Calculated properties

[optB86b-vdW on r2SCAN geometries] Ta2N in P-31m, neutral Ta vacancy, rich limits set by the pure elements or spontaneous vacancies, ignoring other compounds (remark: not checked against measurements): defect formation energy (Ta-rich) = 2.67 eV, defect formation energy (N-rich) = 1.12 eV
[ωB97X-D3(BJ)] gaseous Ru(allyl)2(CO)⁻, doublet, anion of: bis(allyl)(carbonyl)ruthenium: zero-point vibrational energy (ZPVE) = 4.007 eV
[ωB97X-D3(BJ)] gaseous WSCl4, name: tetrachlorosulfidotungsten: q_Hirshfeld(W) = 0.51 e, q_Hirshfeld(S) = -0.02 e, per-atom Cl Hirshfeld charge = -0.12 e
[HSE06] gallium nitride, oxygen substitutional on nitrogen paired with a gallium vacancy, charge 0, spin 1, about Cs symmetry, nucleus: N with 3 Ga at 1.87 to 1.88 Å, 3.44 Å from the atom with the most spin (remark: the ground state is unsure): a_iso(¹⁴N) = 8.54 MHz, dipolar hyperfine coupling T of ¹⁴N (A∥ = A_iso + 2T) = 2.96 MHz, e²Qq/h (¹⁴N) = -1.20 MHz, asymmetry parameter η = 0.02, Voronoi spin population of the atom = 0.121 electrons, net s-electron spin within the atom's projector augmented-wave sphere = 0.007 electrons
[ωB97X-D3(BJ)] vapor-phase oxidative addition (OA) step Rh(CH2CHCH2)(CO)2 + HI → RhH(CH2CHCH2)I(CO)2: atomic charge of Rh in the first reactant from Hirshfeld population analysis = 0.16 e, length of the reacting I–H bond in the second reactant = 1.61 Å, I-H Mayer BO (reacting bond, reactant 2) = 0.99, net atomic charge of I in the second reactant from Hirshfeld analysis = -0.06 e
[ωB97M-V/C-PCM//B3LYP-D4] aq. reaction producing BH2(NH2) + BF(OH)2 from B(OH)2(NHBH2) + HF, in pure water, 1 M undissociated molecules, continuum solvation only (remark: ωB97M-V favors borates' fluorination far too much, to judge by measurements): Gibbs free energy change for the reaction at 25 °C = -61.8 kJ mol⁻¹
[ωB97X-D3(BJ)] vapor-phase ligand metathesis of BCl3 with AlH3 giving BHCl2 and AlH2Cl: bond length r(B–Cl) (reactant 1, reacting bond) = 1.74 Å, Mayer bond order of the first reactant's reacting boron–chlorine bond = 1.33, atomic charge of B in the first reactant from Hirshfeld population analysis = 0.16 e, length of the reacting Al–H bond in the second reactant = 1.59 Å, Al-H Mayer BO (reacting bond, reactant 2) = 0.95, net atomic charge of Al in the second reactant from Hirshfeld analysis = 0.49 e
[scalar-relativistic ωB97M-V] isolated V⁰–Os⁰ atom pair, ΔE = E_pair − ΣE_atom, lowest electronic state identified (remark: not checked against measurements; lacks spin-orbit coupling, which matters here): interaction energy at a separation of 1 Å = 126.5 eV, interaction energy at a separation of 1.1 Å = 73.14 eV, interaction energy at a separation of 1.2 Å = 41.17 eV, interaction energy at a separation of 1.3 Å = 21.87 eV, interaction energy at a separation of 1.4 Å = 10.56 eV, interaction energy at a separation of 1.5 Å = 4.164 eV